Within SevenNet-0+D3(BJ) (machine-learned potential), MgCa$_{4}$SrSe$_{6}$ (C2/m) is found to have a formation energy from the elements of -2.0 eV per atom.
wurtzite HgS (P6$_{3}$mc) was studied in rev-vdW-DF2, where its formation energy from the elements equals -0.2 eV per atom. In the lab, HgS (phase not stated) shows a formation enthalpy of -58.16 kJ/mol (298 K).
Within DFT (PBEsol), Ga$_{3}$Te$_{4}$ (C2/m) is found to have a formation energy from the elements of -0.2 eV per atom.
Within r2SCAN meta-GGA, InB$_{3}$NP$_{3}$ (Pm) is found to have a formation energy from the elements of 0.0 eV per atom.
Ir$_{2}$MgO$_{6}$ (Cmmm) was studied in DFT-LDA (remark: doubtful: it includes the strain energy of another functional's geometry), where its formation energy from the elements equals -1.7 eV per atom.
Within DFT (PBEsol), Ag$_{5}$V (P2/m) is found to have a formation energy from the elements of 0.2 eV per atom.
SnAl$_{2}$MgO$_{6}$ (P$\bar{3}$m1) was studied in vdW-DF-C09 (remark: doubtful: it includes the strain energy of another functional's geometry), where its formation energy from the elements equals -2.6 eV per atom.
Al$_{4}$MgCa (F$\bar{4}$3m) was studied in MACE-MPA-0 (machine-learned potential), where its formation energy from the elements equals -0.2 eV per atom.